CsTi3Sb4Te in P6/mmm, no. 191
functional: r2SCAN+rVV10
density: 5.72 g/cm3
signed distance to the hull of all other phases (positive above): 109 meV/atom
cohesive energy per atom: 3.82 eV/atom
DOS(E_F): 0.38 per eV per atom

Sc2GaAlO6 in P21/c, no. 14, Cl_i
functional: r2SCAN, against HSE06's band edges
depth of the donor charge transition level from the CBM: 3.40 eV
acceptor ionisation energy (E_A − E_V): 3.27 eV

Fe3Al in P4/mmm, (101) surface
functional: DFT (r2SCAN)
workfunction: 4.14 eV

thiospinel CuIr2S4, (100) face
functional: the study of adsorption in HSE06+D4 (starting from r2SCAN+rVV10's structures)
hydrogen adsorption energy E_ads at the HSE06-D4 level: -1.13 eV

Cr7IrTa8O32 in P1, no. 1
functional: r2SCAN+U
V/N: 10.9 Å³ per atom

Zr3SnO in Cmcm, no. 63
functional: DFT (r2SCAN)
elongation of the Wulff shape: 1.18
particle flatness (Wulff model): 1.09
proportion of the equilibrium particle surface occupied by the dominant facet type: 49 %
Wulff-averaged surface energy: 1.36 J m⁻²
energy of formation for a particle 5 nanometres in size: -1.209 eV/atom
sphericity of the Wulff shape: 0.92

Ac2ScGaO6 in R-3
functional: DFT (r2SCAN)
V/N: 13.1 Å³ per atom

Ta3GaSi5 in C2, no. 5, (100) face
functional: DFT (r2SCAN)
workfunction: 4.26 eV

Y2NiS in Cmcm, no. 63
functional: DFT (r2SCAN)
formation energy from the elements: -1.32 eV/atom

SrCaTeSe in R3m, no. 160
functional: hybrid DFT (HSE06)
calculated smallest direct gap: 3.26 eV
calculated energy gap including spin-orbit interaction: 2.14 eV

Pd5In8 in Pm-3m, no. 221
functional: DFT (r2SCAN)
V/N: 20.5 Å³ per atom

MnNi2 in I41/amd, no. 141
functional: DFT (r2SCAN)
V/N: 11.5 Å³ per atom

Lu2Th(CN2)5 in Pmmm, (210) surface
functional: DFT (r2SCAN)
remark: may be polar
E_surf: 0.87 J m⁻²

TiTaO4 in I41md, no. 109
functional: hybrid DFT (HSE06)
calculated energy band gap: 1.91 eV

LiScNiGe in F-43m, no. 216
functional: hybrid DFT (HSE06)
calculated energy band gap: 0.87 eV

HfVS3 in C2/m, no. 12
functional: DFT (r2SCAN)
bulk modulus: 60 GPa

LiInSiTeSe3 in P1, no. 1
functional: hybrid DFT (HSE06)
calculated smallest direct gap: 2.55 eV
calculated energy gap including spin-orbit interaction: 2.43 eV

SrCa3Lu8O16 in Pmn21, no. 31
functional: hybrid DFT (HSE06)
calculated energy band gap: 5.35 eV

YCu3S3 in Pnma, (111) surface
functional: DFT (r2SCAN)
remark: perhaps lowered by a distortion
E_surf: 0.55 J m⁻²

CsNaLu2Te4 in R-3m, (01-18) surface
functional: HSE06, as a correction to r2SCAN+rVV10
ionization potential from the HSE06 hybrid functional: 4.65 eV
depth of the HSE06 conduction band edge below the vacuum level at the most stable surface: 2.76 eV

Na3IrAu2Sn3 in P-62m, no. 189
functional: DFT (r2SCAN)
V/N: 21.4 Å³ per atom

KAgAl3 in I4mm, no. 107
functional: DFT (r2SCAN)
total magnetic moment per atom: 0.00 Bohr magnetons per atom

Sr2LaAlO5 in P21/c, no. 14
functional: hybrid DFT (HSE06)
total magnetic moment per atom: 0.00 Bohr magnetons per atom

InVF3 in Pm-3m, no. 221
functional: hybrid DFT (HSE06)
calculated smallest direct gap: 2.23 eV